formula; symmetry; theory; result
C16H12FNO2S; P-1; r²SCAN + spin-orbit coupling; "magnitude of the valence-band spin splitting 0.00 meV; spin-splitting coefficient αVB 0.00 eV Å; spin splitting ΔCB 0.00 meV; spin-splitting parameter α of the conduction band 0.00 eV Å"
intermetallic Ru₂Rh₂Pt; P3̄m1; r2SCAN; formation enthalpy -0.03 eV/atom
FeBO₃; Pnma; r²SCAN+U; "elastic stiffness C44 136 GPa; elastic stiffness C55 89.7 GPa; elastic stiffness C66 76.8 GPa"
SrAu10In2; Fmmm; r2SCAN; average interband ε₂ between 800 and 2500 nm 56
calcium silver scandium fluoride CaAgScF₆; P4₂nm; r2SCAN; "mean Bader atomic volume of silver 20.3 Å³; mean Bader atomic volume of calcium 12.1 Å³; mean Bader atomic volume of scandium 8.2 Å³; mean Bader atomic volume of fluorine 16.3 Å³"
vanadium molybdenum silicide V₃Mo₃Si₂; Pmm2; r2SCAN; "nearest-neighbour bond length d(V–Mo) 2.37 Å; minimum V–V interatomic distance 2.37 Å; minimum Mo–Mo interatomic distance 2.42 Å; nearest-neighbour bond length d(V–Si) 2.63 Å"
barium copper tin phosphide BaCu₄SnP₂; P4/mmm; r2SCAN; "ε2 at 3 eV excluding the intraband (Drude) term 7.8; ε2 at 5 eV excluding the intraband (Drude) term 6.9"
LaGeSi; Imma; r2SCAN; "shear modulus 24.8 GPa; modulus of elasticity 67.1 GPa; ν 0.35; density ρ 5.79 g cm⁻³; bulk modulus B 75.0 GPa; universal anisotropy 1.2"
chromium platinum silicide CrPt₂Si₃; Pmc2₁; r2SCAN; formation enthalpy -0.51 eV/atom
CoPd5Se; P4/mmm; r²SCAN + spin-orbit coupling; "μ_orb of Co (spins ∥ c) 0.091 μ_B; Co orbital moment for magnetization along the a axis 0.077 μ_B"
intermetallic Ti₅Ru₄Rh; P4/mmm; r2SCAN; "Fermi-level DOS projected onto Ti 3d orbitals (per eV per Ti atom) 0.43; Fermi-level DOS projected onto Ru 4d orbitals (per eV per Ru atom) 0.15; Fermi-level DOS projected onto Rh 4d orbitals (per eV per Rh atom) 0.62"
Ti4Mn3Ga; P4/mmm; r2SCAN; "absorption cross section per unit volume of a small sphere in water from 400 to 700 nm 9.2 μm²/μm³; absorption cross section per unit volume of a small sphere in water from 700 to 1350 nm 3.6 μm²/μm³"
titanium gallium nitride Ti₂GaN; P6₃/mmc; r2SCAN; "absorption cross section per unit volume of a small sphere in water from 400 to 700 nm 14 μm²/μm³; absorption cross section per unit volume of a small sphere in water from 700 to 1350 nm 5.1 μm²/μm³"
C₂₄H₁₆Br₄Cu₂FeN₈; P1̄; r²SCAN+rVV10; "ΔE_hull 339 meV per atom; crystal binding energy relative to isolated atoms 5.02 eV/atom; density ρ 2.39 g cm⁻³"
barium silver selenide BaAg₂Se₂; C2/c; r²SCAN+rVV10; "nearest-neighbour bond length d(Ag–Se) 2.57 Å; nearest-neighbour bond length d(Ba–Se) 3.21 Å"
SrLaCuAlO₅; Pbcm; r²SCAN+U; "nearest-neighbour bond length d(Al–O) 1.74 Å; nearest-neighbour bond length d(Cu–O) 1.93 Å; nearest-neighbour bond length d(La–O) 2.31 Å; nearest-neighbour bond length d(Sr–O) 2.60 Å"
intermetallic BaNiSn; Pnma; r2SCAN; "ε2 at 3 eV excluding the intraband (Drude) term 7.8; ε2 at 5 eV excluding the intraband (Drude) term 6.3"
cesium potassium gold phosphide CsKAuP; P2₁/m; r²SCAN+rVV10 shifted to the HSE06 gap; "refractive index at 589 nm in a direction 31° from the a axis 2.52; RI at 589 nm (50° from the c axis) 3.22; refractive index along the b axis at 589 nm 3.65"
copper niobium sulfide CuNb₄S₈; P6₃/mmc; HSE06; calculated band gap 0.00 eV
potassium protactinium tin oxide K₄Pa₃SnO₁₂; Im3̄m; r2SCAN; "ε2 at 3 eV excluding the intraband (Drude) term 0.02; ε2 at 5 eV excluding the intraband (Drude) term 3.1"
LaNb2Al4; I4/mmm; r2SCAN; cell volume per atom 19.4 Å³/atom
ScMn3Si2; P6/mmm; r2SCAN; formation enthalpy -0.42 eV/atom
LiWSbO6; Pbcn; r2SCAN; "elastic stiffness C11 155 GPa; elastic stiffness C12 46.4 GPa; elastic stiffness C13 55.3 GPa; elastic stiffness C22 138 GPa; elastic stiffness C23 57.2 GPa; elastic stiffness C33 246 GPa"
RbBrF₆; R3̄m; r²SCAN shifted to the HSE06 gap; "static refractive index n(0) 1.70; electronic dielectric constant 2.88; optical constant n at 589 nm 1.74; Δn(λ → ∞) 0.017; birefringence at 589 nm 0.015; Abbe number Vd 22"